CuHgSI in Pna2_1, neutral antisite Cu on the S sublattice (CuS), 32-atom cell; DD-RSH-CAM (remark: doubtful); theoretical maximum gap around the Fermi energy: 0.772 eV
Sc2SiS(11-20) slab in R-3m, 7.4 Å film; r2SCAN; workfunction: 4.01 eV
AgAlS2 in P3m1, Fe atom occupying an Ag lattice site (FeAg), 1 in 9; HSE06; substitutional energy: 0.55 eV
MgTiAu4 in P4/mmm, (110) surface, 9.6 Å film; HSE12s; workfunction: 4.45 eV
VMn5Ga4(101) slab in P4/mmm, 11.1 Å film; WC (remark: doubtful); total magnetic moment per atom: 1.04 μ_B/atom
orthorhombic BaSi2 in Pnma, Cl substituting for Si (site 1 of 3), 6.25% Cl; r²SCANh; theoretical maximum gap around the Fermi energy: 0.781 eV; theoretical electronic gap between occupied and empty levels: 0.781 eV; cell spin magnetic moment: 1 μB; max. atomic spin moment ms: 0.129 μB; vs experiment: undoped BaSi2 (Pnma): band gap 1.3 eV
TiTa2Nb2 in C2/m, (100) surface, 20.0 Å film; HISS; theoretical E_gap: 0.00 eV
ZrNi2In5(100) slab in I4/mmm, 4.3 Å film; r2SCAN; mean NN distance: 2.655 Å; vertical distance between the film's topmost and bottommost nuclei: 3.014 Å; minimum atomic pair distance r_min: 2.537 Å
Sr2MgCu3As4 in P-4m2, Al atom occupying an As lattice site (AlAs) (site 2 of 3), 1 in 16; vdW-DF-cx; density of states within about 0.4 eV of the Fermi energy: 0.189 states/eV per atom
InGaTe(11-20) slab in P3m1, 6.2 Å film; HSE06; workfunction: 3.73 eV
HfTiSe2Te2 in Cm, sheet, 1 layer; r²SCAN-L (remark: doubtful: it includes the strain energy of another functional's geometry); formation energy from the elements: -1.09 eV per atom
ZrTi3Ni4In2Sb2 in C2; HSEsol (remark: doubtful); conduction-band effective mass: 0.46 m0